1. otherwise H-covered Si(001)-2×1, loss peak (mostly the Ge-H stretch of GeH2 bonded to two Si; the higher in wavenumber of 2 such) in the infrared difference spectrum (after less before, reacting groups only, field normal to the surface, 20 cm-1 line width) of the step Cl* + H* → HCl(g) (with both atoms from the first of two neighbouring top atoms that aren't dimerised (SiH-Cl and GeH-H); each site atom also has an outer H), 2.4 nm² cell: r2SCAN+rVV10 (remark: the product may have lower forms) harmonic wavenumber 2153 cm^-1
2. hydroxylated monoclinic HfO2(-111) slab carrying 2.3 bridging and 2.3 terminal OH groups per square nanometer, band of the symmetric W-F stretch of F bonded to W (mixed with the bend of OH bonded to two Hf; one mode per cell) at the reacting site after the step O-H* + WF6 → O-WF5* + HF, 1.3 nm² cell: DFT-PBEsol (remark: such values missed their lab check in r2SCAN+rVV10; the product may have lower forms) harmonic wavenumber 700 cm^-1
3. Al2O3(0001) (α phase, bare surface), band of the antisymmetric C-H stretch of CH3 bonded to N (one mode per cell) at the reacting site after the step SiMe3(NMe2) → SiMe3* + NMe2*, 1.4 nm² cell: rev-vdW-DF2 (remark: such values missed their lab check in r2SCAN+rVV10; the product may have lower forms) harmonic wavenumber 2969 cm^-1
4. gaseous HNO⁺, doublet, cation of: nitroxyl: ωB97X-D3(BJ) ω_1 (harmonic, 3 modes in ascending order) 1086 cm^-1, ω_2 (harmonic, 3 modes in ascending order) 2119 cm^-1, ω_3 (harmonic, 3 modes in ascending order) 2849 cm^-1
5. alpha-quartz SiO2, B_Si–Cu_i pair, charge 0, C1 symmetry, local vibrational mode: the 3rd highest of 4, mostly of atoms other than the defect's B, in a phonon gap: PBEsol at r2SCAN's lattice (remark: its lab check passed, but had no case like this) harmonic wavenumber 925 cm^-1
6. anatase TiO2, N_O–Y_Ti pair, charge +1, C1 symmetry, local vibrational mode: the only one, mainly a stretch of O-N: RPBE at r2SCAN's lattice (remark: its lab check passed, but had no case like this) harmonic wavenumber 1121 cm^-1
7. bare (0001) surface of β-Si3N4, band of the umbrella of CH3 bonded to C (mixed with the wag of CH2 bonded to C and N; 6 modes per cell) at the reacting site after the step Hf(NEtMe)4 → Hf(NEtMe)3* + NEtMe*, 1.5 nm² cell: DFT-PBEsol (remark: such values missed their lab check in r2SCAN+rVV10; the product may have lower forms) harmonic band position averaged over modes with intensities as weights 1315 cm^-1
8. bixbyite In2O3 (Ia-3, No. 206), C_O center, charge +2, C1 symmetry, local vibrational mode: the 3rd highest of 3: PBEsol at r2SCAN's lattice (remark: its lab check passed, but had no case like this) harmonic wavenumber 832 cm^-1
9. GaN(0001) slab with its topmost Ga atoms present as 75% Ga–NH2 and 25% Ga–NH3, band of the symmetric N-H stretch of weakly hydrogen-bonded NH2 bonded to Ga (6 modes per cell), 1.0 nm² cell: DFT-PBEsol (remark: the slab has an unscreened polarization field) harmonic band position averaged over modes with intensities as weights 3326 cm^-1
10. Ge(110) slab with H atoms on the remaining surface sites, band of the Si-C stretch of CH3 bonded to Si (mixed with the wag of SiH2 bonded to C and Ge; one mode per cell) at the reacting site after the step SiH3CH3(g) → SiH2CH3* + H* (at two bonded surface atoms (bare Ge and bare Ge)), 1.4 nm² cell: r2SCAN+rVV10 (remark: the product may have lower forms) harmonic wavenumber 706 cm^-1, harmonic wavenumber with deuterium substituted for hydrogen 631 cm^-1
11. NH2/H-terminated AlN(10-10) (one NH2 on each surface Al, one H on each surface N), loss peak (mostly the antisymmetric N-H stretch of weakly hydrogen-bonded NH2 bonded to Al) in the infrared difference spectrum (after less before, reacting groups only, field normal to the surface, 20 cm-1 line width) of the step N-H* + MoO2Cl2 → N-MoO2Cl* + HCl, 0.9 nm² cell: r2SCAN+rVV10 (remark: the product may have lower forms) harmonic wavenumber 3555 cm^-1
12. monoclinic Ga2O3, F_O–H_i pair, charge 0, at a 3-fold site of O, C1 symmetry, local vibrational mode: the highest of 3, mainly a stretch of Ga-H: PBEsol at r2SCAN's lattice (remark: rough, as the stretch pulls hard on its neighbours) harmonic wavenumber 1727 cm^-1
13. wurtzite ZnO (P63mc), Cu on Zn's site next to interstitial H, charge +1, Cs symmetry, local vibrational mode: the 2nd highest of 4, a bend or wag of H across its bond to O: RPBE at r2SCAN's lattice harmonic wavenumber 703 cm^-1
14. monoclinic HfZrO4 (Pc, No. 7), Ta_Hf–H_i pair, polar orthorhombic phase, Hf and Zr in alternate (001) planes, charge 0, C1 symmetry, local vibrational mode: the highest of 3, mainly a stretch of Ta-H: PBEsol at r2SCAN's lattice harmonic wavenumber 1667 cm^-1
15. 4H-SiC (P63mc), interstitial C next to interstitial O, 4H polytype, charge 0, C1 symmetry, local vibrational mode: the 3rd highest of 6, shared by the defect's C and O: HSE06 at r2SCAN's lattice harmonic wavenumber 1046 cm^-1
16. clean Si0.5Ge0.5(001)-2×1, band of the rock of SiH3 bonded to Si (mixed with the motion of the slab's own bonds; 2 modes per cell) at the reacting site after the step SiH4(g) → SiH3* + H* (at the two atoms of one dimer (bare Si and bare Si)), 2.5 nm² cell: DFT-PBEsol (remark: the product may have lower forms) harmonic band position averaged over modes with intensities as weights 486 cm^-1
17. cubic Sc2O3 (Ia-3, No. 206), H_i center, charge +1, C1 symmetry, local vibrational mode: the 3rd highest of 3, a bend or wag of H across its bond to O: DFT (r2SCAN) harmonic wavenumber 880 cm^-1
18. gaseous TeOBr2, name: dibromooxotellurium: ωB97X-D3(BJ) ω_1 (harmonic, 6 modes in ascending order) 86 cm^-1, ω_2 (harmonic, 6 modes in ascending order) 180 cm^-1, ω_3 (harmonic, 6 modes in ascending order) 198 cm^-1, ω_4 (harmonic, 6 modes in ascending order) 269 cm^-1, ω_5 (harmonic, 6 modes in ascending order) 278 cm^-1, ω_6 (harmonic, 6 modes in ascending order) 938 cm^-1
19. gaseous SnO2⁺, doublet, cation of: tin dioxide: ωB97X-D3(BJ) ω_1 (harmonic, 4 modes in ascending order) 144 cm^-1, ω_2 (harmonic, 4 modes in ascending order) 152 cm^-1, ω_3 (harmonic, 4 modes in ascending order) 654 cm^-1, ω_4 (harmonic, 4 modes in ascending order) 917 cm^-1
20. gaseous Mo(CO), name: carbonylmolybdenum: ωB97X-D3(BJ) ω_1 (harmonic, 4 modes in ascending order) 340 cm^-1, ω_2 (harmonic, 4 modes in ascending order) 359 cm^-1, ω_3 (harmonic, 4 modes in ascending order) 483 cm^-1, ω_4 (harmonic, 4 modes in ascending order) 1989 cm^-1
21. gaseous SeHI⁺, doublet, cation of: hydridoiodoselenium: ωB97X-D3(BJ) ω_1 (harmonic, 3 modes in ascending order) 324 cm^-1, ω_2 (harmonic, 3 modes in ascending order) 772 cm^-1, ω_3 (harmonic, 3 modes in ascending order) 2436 cm^-1
22. zircon-type HfSiO4, H_i–H_i pair, charge -2, C2 symmetry, local vibrational mode: the 3rd highest of 4, shared by the defect's H and H: RPBE at r2SCAN's lattice harmonic wavenumber 1333 cm^-1
23. gaseous Bi(OH)⁺, doublet, cation of: hydroxobismuth: ωB97X-D3(BJ) ω_1 (harmonic, 3 modes in ascending order) 682 cm^-1, ω_2 (harmonic, 3 modes in ascending order) 756 cm^-1, ω_3 (harmonic, 3 modes in ascending order) 3802 cm^-1
24. monoclinic InGaZnO4 (P2/m, No. 10), N_O–N_O pair, Ga and Zn ordered in rows, charge +3, C1 symmetry, local vibrational mode: the only one found about its light atoms, mainly a stretch of N-N: RPBE at r2SCAN's lattice (remark: its lab check passed, but had no case like this; further local modes may be missing) harmonic wavenumber 1807 cm^-1
25. gaseous CoHF⁻, triplet, anion of: fluorohydridocobalt: ωB97X-D3(BJ) ω_1 (harmonic, 4 modes in ascending order) 423 cm^-1, ω_2 (harmonic, 4 modes in ascending order) 424 cm^-1, ω_3 (harmonic, 4 modes in ascending order) 506 cm^-1, ω_4 (harmonic, 4 modes in ascending order) 1624 cm^-1
26. gaseous SnClBr⁺, doublet, cation of: bromochlorotin: ωB97X-D3(BJ) ω_1 (harmonic, 3 modes in ascending order) 84 cm^-1, ω_2 (harmonic, 3 modes in ascending order) 272 cm^-1, ω_3 (harmonic, 3 modes in ascending order) 416 cm^-1
27. gaseous LuI3⁺, doublet, cation of: lutetium triiodide: ωB97X-D3(BJ) ω_1 (harmonic, 6 modes in ascending order) 30 cm^-1, ω_2 (harmonic, 6 modes in ascending order) 32 cm^-1, ω_3 (harmonic, 6 modes in ascending order) 97 cm^-1, ω_4 (harmonic, 6 modes in ascending order) 162 cm^-1, ω_5 (harmonic, 6 modes in ascending order) 190 cm^-1, ω_6 (harmonic, 6 modes in ascending order) 240 cm^-1